DFT results

* tetragonal CaCoSn (P4/nmm): PBEsol+DMFT largest persistent d-electron local moment in the paramagnet 0.663 μ_B, highest instantaneous on-site magnetic moment of the d electrons 1.512 μ_B, quasiparticle mass enhancement 2.129
* delafossite PdCoO2 (R-3m), -0.75% uniaxial strain along [1-100]: PBEsol+DMFT largest persistent d-electron local moment in the paramagnet 0.095 μ_B, highest instantaneous on-site magnetic moment of the d electrons 1.032 μ_B, quasiparticle mass enhancement 1.244
* tetragonal Nb2Co (I4/mmm): PBEsol+DMFT largest persistent d-electron local moment in the paramagnet 0.502 μ_B, highest instantaneous on-site magnetic moment of the d electrons 1.751 μ_B, quasiparticle mass enhancement 1.694
* cubic Cr4PtGaS8 (F-43m): PBEsol+DMFT largest persistent d-electron local moment in the paramagnet 3.105 μ_B, highest instantaneous on-site magnetic moment of the d electrons 3.344 μ_B
* monoclinic Pd2Cl5F3 (Cm): PBEsol+DMFT largest persistent d-electron local moment in the paramagnet 0.034 μ_B, highest instantaneous on-site magnetic moment of the d electrons 1.095 μ_B
* monoclinic Ge2MnTe4 (C2/m): PBEsol+DMFT largest persistent d-electron local moment in the paramagnet 3.812 μ_B, highest instantaneous on-site magnetic moment of the d electrons 3.925 μ_B
* orthorhombic RuPtAgAl3 (Amm2): PBEsol+DMFT largest persistent d-electron local moment in the paramagnet 0.158 μ_B, highest instantaneous on-site magnetic moment of the d electrons 1.397 μ_B, quasiparticle mass enhancement 1.117
* cubic MnRh2Ga (Fm-3m), +1.5% uniaxial strain along [001], other dimensions held: PBEsol+DMFT largest persistent d-electron local moment in the paramagnet 3.910 μ_B, highest instantaneous on-site magnetic moment of the d electrons 4.026 μ_B
* tetragonal LiMn2GaO4 (I-42m): PBEsol+DMFT (remark: not the ground state) largest persistent d-electron local moment in the paramagnet 4.815 μ_B, highest instantaneous on-site magnetic moment of the d electrons 4.833 μ_B
* TiSnS4 (P-3m1): PBEsol+DMFT largest persistent d-electron local moment in the paramagnet 0.044 μ_B, highest instantaneous on-site magnetic moment of the d electrons 1.422 μ_B
* cubic ZrPtPdMg (F-43m): PBEsol+DMFT largest persistent d-electron local moment in the paramagnet 0.014 μ_B, highest instantaneous on-site magnetic moment of the d electrons 0.698 μ_B, quasiparticle mass enhancement 1.005
* tetragonal HfTiTaSn (P4mm): PBEsol+DMFT largest persistent d-electron local moment in the paramagnet 0.110 μ_B, highest instantaneous on-site magnetic moment of the d electrons 1.631 μ_B, quasiparticle mass enhancement 1.064
* L12 TaRh3 (Pm-3m): PBEsol+DMFT largest persistent d-electron local moment in the paramagnet 0.062 μ_B, highest instantaneous on-site magnetic moment of the d electrons 1.262 μ_B, quasiparticle mass enhancement 1.130
* tetragonal RuSi2 (I4/mcm): PBEsol+DMFT largest persistent d-electron local moment in the paramagnet 0.000 μ_B, highest instantaneous on-site magnetic moment of the d electrons 1.419 μ_B, quasiparticle mass enhancement 1.063
* tetragonal Pb2Fe2OS2F2 (I4/mmm): PBEsol+DMFT largest persistent d-electron local moment in the paramagnet 3.775 μ_B, highest instantaneous on-site magnetic moment of the d electrons 3.808 μ_B
* tetragonal LaNiBN (P4/nmm): PBEsol+DMFT largest persistent d-electron local moment in the paramagnet 0.065 μ_B, highest instantaneous on-site magnetic moment of the d electrons 1.032 μ_B, quasiparticle mass enhancement 1.116